hydroxylated anatase TiO2(001) surface (4.7 terminal OH/nm²), surface Ti atom (bonded to 5 O, and to F of the adsorbate; 1.6 Å below the adsorbate-free surface's top heavy atom) beside reacted HF (split into F (on Ti) and H (on O)), surface coverage 0.78 nm⁻²; r²SCAN ΔSCF on r²SCAN+rVV10 geometries (remark: its lab check passed, but had no case like this; the real surface's full reconstruction is left out; other products may be lower; less sure for a transition metal in a compound); core-level Ti 2p3/2 binding-energy shift (relative to the substrate's own line) 0.27 eV; initial-state part of the Ti 2p3/2 shift (relative to the substrate's own line) 0.11 eV; final-state (screening) part of the Ti 2p3/2 shift (relative to the substrate's own line) 0.16 eV